DFT results

LaCo2Al in #166 (keeping the LaPd2Al lattice) was studied in HSE06, where its lowest zone-center optical phonon frequency (negative if imaginary) equals 72.73 1/cm.
Within PBEsol, tetragonal ZrO2 (uniaxial strain ε = -1% along [001]) is found to have a lowest zone-center optical phonon frequency (negative if imaginary) of 125.2 1/cm, a mean phonon thermal conductivity κ_ph at a temperature of 300 K of 6.143 W/(m K), a lattice contribution to the thermal conductivity normal to the c axis at 300 K of 6.840 W/(m K), a lattice thermal conductivity parallel to c (300 K) of 4.750 W/(m K) and a directionally averaged lattice thermal conductivity at 300 K without isotope scattering of 6.167 W/(m K). Experimentally, unstrained ZrO2 (P42/nmc) has a thermal conductivity of 2.3 W/(m K) (TZP ceramic). Experimentally, unstrained ZrO2 (tetragonal (Y-TZP), P42/nmc) has a thermal conductivity of 3 W/(m K) (ceramic, yttria-stabilised). Experimentally, unstrained ZrO2 (tetragonal, P42/nmc) has a thermal conductivity of 3 W/(m K) (ceramic, yttria-stabilised (Y-TZP)).
RuCo2Ni2 in #166 ((0001) biaxial strain, ε_∥ = +1.6%, ε_⊥ = 0) was studied in PBEsol, where its lowest zone-center optical phonon frequency (negative if imaginary) equals 85.43 1/cm.
Within MACE-MPA-0 (machine-learned potential), Sr2TiPbO6 in C2/m is found to have a formation energy per atom of -2.55 eV per atom.
CsK2SbO4 in #121 (at 5 GPa) was studied in PBEsol, where its static relative permittivity equals 8.3.
Within MACE-MPA-0+D3(BJ) (machine-learned potential), InGaSeTe in P3m1 (-0.5% biaxial strain in the (0001) plane) is found to have a mean atomic volume of 29.6 Å^3/atom.
ordered Mg0.25Cd0.75Te in #215 was studied in TPSS, where its calculated energy band gap equals 1.31 eV.
Al2In2PAsSb2 in #8 was studied in LDA, where its mixing energy relative to In4PAsSb2 and Al4PAsSb2 in the Cm structure equals 10.08 meV atom⁻¹.